Mo substituting for Si at the coincidence interface of Si-terminated CoSi2(111) with N-terminated WC-type TaN(0001) (one solute atom per 0.86 nm², matched at 7:12 surface cells, rotated by 10.9°, TaN strained by -2.2% and -2.2%) was studied in DFT-r2SCAN (remark: not checked against measurements; an idealized interface, with no sites tried inside the TaN; a lower structure may exist; the clean interface may be only metastable; the conductor would break within itself first; the fracture surfaces are metastable), where its energy change on moving a substitutional solute atom from bulk CoSi2 to the TaN fracture surface equals -0.61 eV.